Calculated properties

Task: estimate the RPBE on r²SCAN geometries result for Mg substituted at the Ru position in non-crystalline Ru80P20 (averaged over the different sites) (remark: not checked against measurements; a learned potential made the glass; sites were chosen for an easy hop of the host's atom).
Answer: vacancy binding energy, E_b, with a neighbouring Ru vacancy (positive if attractive) 0.38 eV

Task: estimate the RPBE on r²SCAN geometries result for Si on Ru's site in amorphous Ru72B28 (mean over sites) (remark: not checked against measurements; a learned potential made the glass; some hops differ from the host atom's; sites were chosen for an easy hop of the host's atom).
Answer: vacancy binding energy, E_b, with a neighbouring Ru vacancy (positive if attractive) 0.09 eV